| Compound | Space group | Case | Theory | Remark | Result |
|---|---|---|---|---|---|
| Ga3Se2S | P3m1, No. 156 | -0.75% biaxial strain in the (0001) plane | HSE06+D3 | - | strain perpendicular to the (0001) plane 0.568 % |
| CrB2 | Cmmm | spins up-up-down-down | MGGAC | - | net spin moment 0.00 μB per atom |
| Nb2Pt2Se5Te3 | P3m1, No. 156 | on the lattice of Ti2Pt2Se5Te3 | LDA | doubtful: the average over energy may be far from the value at the Fermi level itself, and can even change the other way | DOS within ~0.4 eV of E_F 0.552 states/eV per atom |
| Pb3Ge5Se2Te6 | Cm, No. 8 | -0.5% uniaxial strain along [100] | r²SCAN | doubtful | hole effective mass m_h* harmonically averaged over directions 0.282 m₀ |
| ScGa3Al3N7 | Cm, No. 8 | - | HSE06 | - | calculated band gap E_g 4.00 eV |
| CaCoS2O8 | C2/m, No. 12 | - | MACE-MPA-0 (machine-learned potential) | - | mean atomic volume 13.0 Å3/atom |
| Gd3SnS | Pm-3m, No. 221 | - | MACE-MPA-0 (machine-learned potential) | - | speed of sound (longitudinal, polycrystalline) 3.433 km/s; transverse sound velocity v_t of the polycrystalline aggregate 1.692 km/s; elastic Debye temperature θ_D 185.0 K |
| Ni3AgSn2Sb | Cm, No. 8 | at 16 GPa | r²SCAN | - | calculated band gap E_g 0.00 eV |